First-principles data

## Mn3Fe, (0001) film, about 12 Å thick ({0001} on the underlying hexagonal axes)
PBEsol results
vacuum work function: 5.05 eV

## ZrCu2In (Fm-3m), (110) surface, 9.0 Å film
vdW-DF-cx results
vacuum work function: 4.24 eV

## tetragonal TlCdF2Br (P4mm), nanosheet, 3 monolayers
rev-vdW-DF2 results
remark: doubtful
vacuum work function: 2.53 eV

## tetragonal Ir8Rh (I4/mmm), (100) surface plane, 12.2 Å slab
PBEsol results
vacuum work function: 5.07 eV

## hexagonal CoIn8 (P-62m), (10-10) surface plane, 20.2 Å slab
r2SCAN results
vacuum work function: 4.20 eV

## cubic MgPtAs (F-43m), (110) surface plane, 8.6 Å slab
HSE06 results
vacuum work function: 4.19 eV

## BaPdNiZn (R3m), (11-20) surface, 8.6 Å film
N12 results
vacuum work function: 2.59 eV

## InGa2Te3, neutral Ga antisite on the Te site (site 6 of 6) in a sheet, cell size N_atoms = 36
PBEsol results
remark: doubtful
vacuum work function: 4.67 eV

## ScPd2Pb (Fm-3m), (110) surface, 7.0 Å film
PBEsol results
vacuum work function: 4.13 eV

## MnAsSe4, neutral Mn vacancy defect in a sheet, cell size N_atoms = 36
LDA results
vacuum work function: 5.77 eV

## orthorhombic La2Ir2Ni (Immm), (100) surface plane, 6.4 Å slab
HSE06 results
vacuum work function: 2.88 eV

## orthorhombic SrPd2Sb (Pnma), (010) surface plane, 10.6 Å slab
LDA results
vacuum work function: 3.50 eV